Relaxed structures from a DFT study of Ga on As's site near the interface of Al2O3 on cation-terminated In0.5Ga0.5As(001)

They can include metastable forms and reference structures, such as a clean host or a free molecule. Learned potentials proposed many of the starting structures, and made any amorphous part.

A periodic cell (Al116As95Ga57H4In56O196), relaxed in HSE06:
524
Lattice="11.849 11.7451 0 -11.849 11.7451 0 0.4268 0.5867 31.418" pbc="T T T"
In -5.339 5.688 0.047
In -5.328 17.391 0.019
Ga -2.781 3.141 0.065
O -3.976 10.603 0.125
O 7.876 10.605 0.118
In -11.332 11.857 0.093
In 0.487 11.866 0.069
Ga -2.745 14.902 0.093
Ga 2.677 3.325 0.243
Ga 2.687 15.072 0.207
In -0.445 6.629 0.28
In -0.406 18.385 0.262
In -5.689 11.829 0.463
In 6.141 11.805 0.455
Ga 2.918 9.178 0.835
Ga 8.976 9.289 0.822
Ga -8.886 9.185 0.868
Ga -2.885 9.291 0.857
As 4.399 4.762 1.521
As 4.416 16.5 1.523
As -1.623 4.734 1.648
As -1.554 16.483 1.645
As -4.18 13.573 1.672
As 7.654 13.552 1.654
As -4.299 19.224 1.728
As 1.69 1.694 1.84
As -4.336 7.536 1.824
As 1.54 7.489 1.82
As 1.738 13.415 1.801
As 1.579 19.231 1.826
As -1.314 10.797 1.905
As 10.56 10.783 1.873
As 4.442 10.624 2.005
As -7.388 10.667 2.034
In 0.018 3.237 3.095
In -5.89 15.05 3.076
In 0.124 14.994 3.07
In 5.954 15.021 3.078
Ga 3.099 6.101 3.186
Ga 9.029 12.108 3.223
Ga -2.926 17.854 3.222
Ga 3.159 17.862 3.191
Ga -2.961 6.111 3.266
In 6.016 8.957 3.269
In 0.091 9.137 3.315
Ga -2.798 12.17 3.279
In 0.107 20.876 3.302
In -5.795 9.104 3.41
Ga -8.84 12.107 3.405
Ga 3.036 12.094 3.399
As 1.631 4.673 4.605
As 7.651 10.524 4.62
As 1.752 16.393 4.615
As -1.532 1.844 4.71
As -4.312 4.637 4.701
As -1.565 7.634 4.69
As 4.355 7.596 4.724
As -7.426 13.627 4.701
As -1.442 13.649 4.686
As 4.496 13.55 4.715
As -4.273 16.409 4.657
As -1.508 19.332 4.669
As -7.468 7.636 4.75
As -10.15 10.554 4.801
As 1.705 10.551 4.794
As -4.218 10.753 4.841
Ga 2.964 3.263 6.134
In 6.005 6.126 6.136
In 0.072 6.163 6.116
Ga 8.978 9.062 6.133
In 6.06 11.984 6.122
In 0.178 17.903 6.086
In 0.04 0.312 6.158
Ga -2.914 3.228 6.195
In -5.845 6.151 6.178
Ga -8.806 9.09 6.245
Ga -2.869 9.134 6.201
Ga 3.05 9.079 6.231
In 0.065 12.07 6.159
Ga -2.847 15.04 6.151
Ga 3.075 14.966 6.166
In -5.989 12.209 6.341
As 1.664 1.744 7.632
As -1.512 4.696 7.622
As 4.351 4.696 7.585
As -4.247 7.634 7.636
As 1.678 7.577 7.637
As 7.604 7.596 7.605
As 10.321 10.54 7.612
As 4.456 10.55 7.635
As 1.709 13.49 7.629
As 7.606 13.458 7.646
As 4.42 16.428 7.648
As -1.411 16.468 7.579
As -7.452 10.548 7.71
As -1.447 10.53 7.656
Ga -3.888 13.492 7.686
As 1.687 19.347 7.66
In -6.045 14.728 8.881
Ga -2.862 17.833 9.029
In 0.06 3.203 9.098
Ga 3.034 6.124 9.106
Ga -2.865 6.161 9.094
In 0.106 9.046 9.11
In -5.826 9.076 9.146
In 6.018 9.053 9.097
Ga -8.88 11.98 9.138
Ga 3.069 12.011 9.095
Ga 8.973 11.99 9.11
In 0.09 14.937 9.096
In 6.015 14.947 9.102
Ga 3.056 17.874 9.117
In 0.021 20.778 9.085
Ga -2.818 11.931 9.184
As -4.246 16.21 10.348
As -4.229 4.688 10.558
As 1.655 4.677 10.566
As 4.447 7.54 10.558
As -1.491 7.584 10.591
As -4.202 10.478 10.631
As 1.703 10.521 10.556
As 7.613 10.509 10.573
As -7.495 13.423 10.597
As -1.411 13.41 10.614
As 4.425 13.482 10.571
As 10.34 13.461 10.581
As 1.673 16.424 10.569
As -1.539 19.279 10.566
As 4.426 19.32 10.588
As 1.596 22.246 10.571
In -5.777 17.74 11.942
Ga -2.862 3.223 12.022
Ga 3.006 3.207 12.015
Ga 3.04 9.011 11.982
Ga 8.949 8.997 12.025
In -5.792 12.013 12.02
In 6.054 12.03 12.021
Ga -2.843 14.901 11.965
Ga 3.046 14.962 12.012
Ga 2.994 20.772 11.988
In -5.796 6.138 12.08
In 0.096 6.13 12.089
Ga -2.873 8.997 12.083
In 0.159 11.963 12.111
In 11.904 11.979 12.082
In 0.09 17.867 12.073
As -7.456 10.497 13.365
As 4.419 10.489 13.367
As 1.635 1.784 13.494
As 4.43 4.625 13.466
As -1.506 10.472 13.512
As 10.294 10.456 13.498
As -4.216 13.525 13.479
As 1.698 13.542 13.516
As 7.627 13.535 13.491
As -1.501 16.357 13.508
As 4.427 16.397 13.495
As -4.216 19.226 13.505
As -1.484 4.636 13.552
As -4.193 7.55 13.613
As 1.681 7.623 13.553
As 1.656 19.364 13.554
In 6.005 9.069 14.848
Ga -8.777 12 14.769
Ga 3.109 11.992 14.788
Ga 3.074 6.098 14.931
In -5.863 9.127 14.891
Ga -2.851 12.017 14.895
Ga 8.976 12.007 14.898
Ga 3.055 17.852 14.946
In -5.868 14.916 14.99
In 5.985 14.935 15.002
Ga -2.828 17.775 15.048
In 0.08 3.205 15.097
Ga -2.819 6.043 15.095
In -0.018 8.982 15.068
In 0.081 14.95 15.075
In -0.043 20.728 15.054
As -10.26 10.691 16.221
As 1.611 10.694 16.232
As 7.436 10.718 16.288
As -4.397 10.753 16.309
As -7.331 13.21 16.337
As 4.514 7.545 16.377
As 4.537 13.22 16.35
As 4.502 19.304 16.382
As 1.772 4.687 16.482
As -1.474 13.334 16.486
As 10.365 13.323 16.484
As -4.208 16.267 16.521
As 7.644 16.272 16.543
As 1.754 16.434 16.486
As -1.443 7.433 16.686
As -1.461 19.164 16.661
Ga 2.917 9.041 17.416
Ga 2.9 20.792 17.413
Ga -3.083 9.103 17.499
Ga 8.762 9.092 17.489
Ga -8.765 14.647 17.639
Ga 3.08 14.649 17.639
In -5.43 6.442 17.798
In -5.421 18.175 17.797
In -11.43 12.248 18.009
In 0.421 12.247 18.016
Ga 8.872 14.549 18.007
Ga -2.976 14.557 18.005
O 1.547 7.991 18.164
O 1.533 19.739 18.163
In 0.509 6.184 18.296
In -5.75 12.132 18.286
In 6.099 12.122 18.284
In 0.497 17.93 18.299
O 7.39 8.145 18.393
O -4.46 8.154 18.392
O 1.631 2.122 18.592
O 1.63 13.869 18.593
O -3.995 13.234 18.934
O 7.854 13.22 18.927
H -2.198 3.682 19.027
O -7.501 15.077 18.954
O 4.344 15.079 18.952
H -2.209 15.45 19.021
O -9.007 10.012 19.09
O 2.854 10.004 19.094
O 8.774 10.149 19.107
O -3.076 10.153 19.119
O 3.394 6.021 19.522
O 3.391 17.766 19.518
Al 1.387 8.977 19.596
O -7.482 12.447 19.604
O 4.364 12.445 19.604
Al 1.378 20.727 19.594
O -6.094 10.255 19.672
O 5.762 10.258 19.67
O 0.744 4.626 19.759
Al 4.597 4.836 19.799
Al -4.605 9.293 19.756
Al 7.248 9.29 19.752
O 0.744 16.374 19.764
Al 4.596 16.583 19.797
O -5.761 17.571 19.789
O 6.084 17.577 19.787
O -0.314 21.091 19.847
O -0.303 9.349 19.851
O -0.188 11.777 19.935
O 11.668 11.77 19.928
Al 1.182 2.961 20.076
Al -1.631 10.638 20.128
Al 10.213 10.638 20.12
Al -7.782 10.789 20.144
Al 4.072 10.788 20.147
Al 1.18 14.708 20.078
O -0.027 6.964 20.466
O -0.035 18.708 20.465
Al -7.442 13.994 20.584
Al 4.408 13.994 20.579
Al 8.043 13.222 20.748
O -0.348 2.501 20.83
Al -3.808 13.225 20.755
O -0.352 14.251 20.825
O -5.543 13.959 20.906
O 6.308 13.957 20.896
Al 3.129 6.812 21.004
O 2.301 8.321 20.957
Al 3.127 18.56 20.997
O 2.298 20.068 20.951
O 2.63 2.937 21.094
O -2.248 12.234 21.117
O 9.604 12.234 21.105
O 2.63 14.682 21.094
Al 0.491 5.518 21.242
O -4.623 8.208 21.192
O 7.224 8.208 21.191
Al 0.486 17.265 21.246
Al -0.802 8.342 21.338
Al -0.81 20.09 21.336
Al -5.62 6.712 21.355
Al 6.23 6.711 21.355
O -2.223 9.528 21.401
O -7.066 15.771 21.384
O 4.786 15.77 21.38
O -2.231 21.281 21.399
O -3.247 14.845 21.5
O 8.605 14.841 21.495
Al -0.396 12.591 21.624
Al 11.461 12.581 21.609
O -8.629 10.629 21.794
O 3.224 10.627 21.798
Al -1.518 3.284 21.947
O -4.471 11.94 21.931
O 7.383 11.94 21.926
Al -1.52 15.033 21.943
Al -5.105 15.438 21.914
Al 6.745 15.434 21.904
O 2.151 5.661 21.991
O 4.586 6.93 21.985
O 2.15 17.412 21.992
O 4.584 18.677 21.98
O -0.854 4.911 22.228
O -7.508 12.945 22.177
O 4.345 12.944 22.173
O -0.859 16.659 22.234
O 6.971 17.184 22.347
Al 3.101 4.088 22.44
O -10.57 12.677 22.385
O 1.279 12.673 22.384
Al 3.1 15.833 22.438
O -4.885 17.188 22.357
O -1.915 7.39 22.471
Al -3.317 8.549 22.488
O 0.375 9.046 22.529
Al 2.191 9.256 22.469
O -1.922 19.14 22.464
Al -3.323 20.3 22.488
O 0.373 20.793 22.522
Al 2.189 21.002 22.465
Al -5.828 12.844 22.618
Al 6.024 12.841 22.613
Al -2.834 11.499 22.806
Al 9.023 11.496 22.797
Al -8.946 12.116 22.818
Al 2.906 12.118 22.814
O -0.949 11.437 23.013
O 10.907 11.437 22.998
O -0.807 2.342 23.27
O -0.808 14.069 23.253
O -5.286 14.445 23.362
O 6.568 14.443 23.351
Al -1.525 6.029 23.488
Al -1.54 17.783 23.488
O 1.644 3.751 23.615
O 2.919 8.104 23.629
O 1.634 15.498 23.605
O 2.916 19.854 23.626
O 4.19 4.765 23.699
O -3.264 9.961 23.654
O 8.588 9.966 23.654
O 4.186 16.512 23.692
Al 1.06 2.069 23.785
Al 3.844 6.569 23.804
O -4.215 7.687 23.828
O 7.634 7.698 23.83
Al -0.008 10.225 23.811
Al 1.069 13.811 23.784
Al 3.831 18.313 23.793
Al -0.008 21.972 23.804
Al -4.513 5.981 24.028
O -2.97 12.908 23.958
O 8.893 12.902 23.951
Al -4.545 17.744 24.044
O 1.824 10.332 24.061
O 1.823 22.078 24.058
O -2.854 5.176 24.241
O -2.87 16.938 24.246
O -0.061 6.36 24.446
O -5.639 12.214 24.385
O 6.219 12.214 24.38
O -9.022 13.03 24.361
O 2.83 13.041 24.353
O -0.07 18.115 24.438
Al -4.474 13.524 24.601
Al 7.388 13.522 24.583
Al 1.222 5.112 24.733
O 5.312 6.824 24.738
Al 1.208 16.861 24.718
O 5.291 18.559 24.741
Al -1.507 13.441 24.91
Al 10.339 13.45 24.923
Al -3.643 8.947 25.087
Al 2.432 8.981 25.088
Al 8.206 8.954 25.088
Al 2.429 20.726 25.088
O 0.27 1.471 25.238
O -0.792 9.566 25.238
O 0.271 13.213 25.233
Al -6.784 16.414 25.246
O -5.023 16.542 25.245
Al 5.065 16.453 25.243
O 6.83 16.553 25.242
O 2.652 17.696 25.239
O -0.793 21.319 25.231
O 2.666 5.948 25.255
O -5.466 9.557 25.39
O 6.386 9.564 25.401
O -2.345 7.577 25.549
O -2.347 19.328 25.552
Al -3.286 4.158 25.729
Al -0.417 7.777 25.702
Al -3.287 15.902 25.717
Al -0.422 19.529 25.701
O -1.58 3.381 25.815
O -1.584 15.12 25.789
Al -6.428 8.171 25.885
Al 5.427 8.176 25.896
Al -5.735 11.238 25.866
Al 6.122 11.249 25.868
Al -8.125 13.223 25.883
Al 3.727 13.244 25.877
O 7.875 14.275 26.035
O -7.202 14.791 25.969
O 4.64 14.819 25.966
O -3.981 14.277 26.058
O 1.276 8.32 26.206
O 3.756 8.774 26.208
O 1.271 20.075 26.21
O 3.752 20.511 26.21
O 1.067 4.321 26.319
O -2.067 12.261 26.288
O 9.781 12.271 26.3
O 1.054 16.072 26.304
O -7.237 11.828 26.547
O 4.622 11.854 26.543
O -3.228 9.716 26.678
O 8.626 9.721 26.678
Al -1.532 10.521 26.694
Al 10.317 10.527 26.686
Al 0.774 1.067 26.838
Al 0.768 12.814 26.838
O 4.558 5.374 26.908
O 4.541 17.145 26.907
Al 2.647 5.124 27.025
Al 2.637 16.873 27.004
Al -0.391 3.681 27.107
O -0.687 6.587 27.059
Al -2.45 6.676 27.057
O -5.27 7.503 27.093
O 6.601 7.485 27.081
O 0.275 11.197 27.063
O -9.423 13.251 27.124
O 2.423 13.253 27.114
Al -0.403 15.429 27.092
O -0.689 18.332 27.051
Al -2.453 18.419 27.054
O 0.282 22.941 27.059
O -4.868 12.071 27.215
O 6.988 12.072 27.226
O -3.13 5.083 27.259
O -3.108 16.812 27.256
Al -3.358 13.048 27.375
Al 8.486 13.076 27.39
Al 2.627 8.113 27.589
Al 2.631 19.86 27.594
Al -6.971 15.426 27.736
Al 4.861 15.452 27.732
O -0.262 2.08 27.884
O -0.266 13.834 27.873
O 1.944 6.473 27.985
Al -4.2 8.867 28.021
Al 7.661 8.865 28.023
O 1.946 18.22 27.973
Al 5.624 6.348 28.123
Al 5.599 18.119 28.14
O 3.129 3.829 28.214
O -1.005 9.483 28.216
O 3.111 15.582 28.198
O -0.994 21.219 28.194
O 4.191 7.578 28.393
O -5.77 9.747 28.435
O 6.094 9.711 28.443
Al -6.408 12.13 28.357
Al 5.443 12.163 28.351
Al 0.288 17.971 28.44
O 4.184 19.341 28.424
Al 0.284 6.229 28.454
O -2.967 7.497 28.46
O -6.914 13.858 28.473
O 4.929 13.882 28.47
O -3.043 14.441 28.529
O 8.682 14.466 28.531
O -5.564 16.377 28.474
O 6.244 16.417 28.493
O -2.962 19.236 28.465
Al 0.39 10.437 28.616
Al 0.408 22.158 28.598
O -0.07 4.516 28.697
O 1.987 9.552 28.674
Al 3.101 13.727 28.745
Al -3.823 15.987 28.722
Al 7.979 16.025 28.729
O -0.074 16.262 28.684
O 1.999 21.288 28.69
O -2.592 12.089 28.84
Al -8.744 13.718 28.758
O 9.279 12.123 28.859
O -8.114 11.922 29.144
O 3.743 11.931 29.134
Al -1.249 13.166 29.233
Al 10.678 13.104 29.26
Al -6.627 8.604 29.427
Al 5.216 8.576 29.419
Al -1.829 20.248 29.443
Al -1.847 8.504 29.455
O -3.395 9.536 29.5
O 8.483 9.552 29.487
O -0.388 7.217 29.682
Al 3.054 10.501 29.743
O -0.069 11.788 29.727
O -0.372 18.963 29.669
O -0.022 23.492 29.734
O 6.188 7.118 29.751
O -5.647 7.157 29.763
Al -8.794 10.496 29.77
Al -3.766 11.187 29.782
Al 8.093 11.2 29.772
O -5.317 12.059 29.843
O 6.531 12.054 29.832
O 1.736 2.14 29.918
O 1.745 13.895 29.913
Al 0.655 3.546 30.029
Al 0.659 15.296 30.014
O -3.527 16.509 30.443
O -3.546 4.799 30.45
O -0.949 2.684 30.555
O -7.632 9.413 30.591
O 4.194 9.396 30.567
O -0.943 14.445 30.561
H -7.704 14.994 30.698
H 4.174 15.048 30.654
O 1.502 4.65 31.082
O 1.511 16.402 31.065
O -1.423 8.806 31.19
O 2.16 10.798 31.226
O -1.383 20.565 31.168
O -9.658 10.8 31.267
